InSn (No. 123) by DFT (PBE) → density of states within about 0.4 eV of the Fermi energy 0.517 states/eV per atom
FeAs2 (Pnnm) by DFT (PBEsol) → calculated E$_{g}$ (direct) 0.456 eV